SevenNet-l3i5 (machine-learned potential) predicts that Ca3Ag4In2 in C2/m (-1.2% uniaxial strain along [100]) has a strain energy per atom of 0.436 meV per atom and a σ (uniaxial, tension positive) of -0.472 GPa.

PET-OMat-S (machine-learned potential) predicts that SrCo2O3 in Cmmm (+1.12% shear strain between [001] and [010]) has a strain energy per atom of 0.358 meV per atom and a shear stress of 0.494 GPa.

PBEsol predicts that ZnCdHg4S2Se4 in Cm (+3% biaxial strain in the (100) plane) has a strain energy per atom of 10.80 meV per atom and an average of the two in-plane principal stresses (tension taken as positive) of 2.251 GPa.

rMS-RPBEl gives Cs2Sr2PAs in P4mm (-0.75% biaxial strain in the (001) plane) a strain energy per atom of 0.490 meV per atom and an average of the two in-plane principal stresses (tension taken as positive) of -0.236 GPa.

CHGNet 0.3.0 (machine-learned potential) gives HP-clinoenstatite MgSiO3 (+5.4% shear strain between [001] and [010]) a strain energy per atom of 6.968 meV per atom and a shear stress of 3.900 GPa.

MACE-MPA-0 (machine-learned potential) gives KNdO2 in R-3m (+1.5% biaxial strain in the (10-10) plane) a strain energy per atom of 3.645 meV per atom and an average of the two in-plane principal stresses (tension taken as positive) of 2.062 GPa.

PET-OMat-S (machine-learned potential) gives Fe2NiB in I-4 (+1% uniaxial strain along [001], other dimensions held) a strain energy per atom of 0.984 meV per atom and a σ (uniaxial, tension positive) of 3.271 GPa.

r2SCAN predicts that MgZnGeSiAs4 in I-4 (+1.2% uniaxial strain along [110]) has a strain energy per atom of 0.937 meV per atom and a σ (uniaxial, tension positive) of 1.073 GPa.